Calculated properties

## gas-phase protolysis TaH3Cp2 + CH3SH → TaH2(CH3S)Cp2 + H2
transition-state theory with Eckart tunneling on PBE0-D3(BJ)//ωB97X-D3(BJ) results
remark: the same calculation in ωB97M-V missed its lab check on rates
common logarithm of the high-pressure limiting rate coefficient in cm³ molecule⁻¹ s⁻¹ at 100 °C: -30.7
common logarithm of the high-pressure limiting rate coefficient in cm³ molecule⁻¹ s⁻¹ at 200 °C: -27.2
common logarithm of the high-pressure limiting rate coefficient in cm³ molecule⁻¹ s⁻¹ at 300 °C: -24.9
common logarithm of the high-pressure limiting rate coefficient in cm³ molecule⁻¹ s⁻¹ at 400 °C: -23.3

## gas-phase oxygen atom transfer reaction RhH(PF3)3 + N2O → RhH(O)(PF3)3 + N2
transition-state theory with Eckart tunneling on PBE0-D3(BJ)//ωB97X-D3(BJ) results
remark: the same calculation in ωB97M-V missed its lab check on rates; needs a change of spin, so may be far slower; a far lower saddle may exist
decadic logarithm of the infinite-pressure rate coefficient in cm³ s⁻¹ molecule⁻¹ for the singlet route at 100 °C: -39.8
decadic logarithm of the infinite-pressure rate coefficient in cm³ s⁻¹ molecule⁻¹ for the singlet route at 200 °C: -34.2
decadic logarithm of the infinite-pressure rate coefficient in cm³ s⁻¹ molecule⁻¹ for the singlet route at 300 °C: -30.4
decadic logarithm of the infinite-pressure rate coefficient in cm³ s⁻¹ molecule⁻¹ for the singlet route at 400 °C: -27.8

## vapor-phase conversion of HfCl4 to Hf(CH3N(CH3)NH)Cl3 by protonolysis with (CH3)2NNH2 (byproduct HCl)
transition-state theory with Eckart tunneling on PW6B95-D3(BJ)//ωB97X-D3(BJ) results
remark: the same calculation in ωB97M-V missed its lab check on rates
common logarithm of the high-pressure limiting rate coefficient in cm³ molecule⁻¹ s⁻¹ at 100 °C: -16.9
common logarithm of the high-pressure limiting rate coefficient in cm³ molecule⁻¹ s⁻¹ at 200 °C: -16.5
common logarithm of the high-pressure limiting rate coefficient in cm³ molecule⁻¹ s⁻¹ at 300 °C: -16.1
common logarithm of the high-pressure limiting rate coefficient in cm³ molecule⁻¹ s⁻¹ at 400 °C: -15.9

## gas-phase reaction NiCl2 + CH3C(O)OH → Ni(CH3C(O)O)Cl + HCl
transition-state theory with Eckart tunneling on PW6B95-D3(BJ)//ωB97X-D3(BJ) results
remark: the same calculation in ωB97M-V missed its lab check on rates; overstated, as the saddle lies below the reactants
common logarithm of the high-pressure limiting rate coefficient in cm³ molecule⁻¹ s⁻¹ at 100 °C: -9.9
common logarithm of the high-pressure limiting rate coefficient in cm³ molecule⁻¹ s⁻¹ at 200 °C: -10.5
common logarithm of the high-pressure limiting rate coefficient in cm³ molecule⁻¹ s⁻¹ at 300 °C: -10.9
common logarithm of the high-pressure limiting rate coefficient in cm³ molecule⁻¹ s⁻¹ at 400 °C: -11.2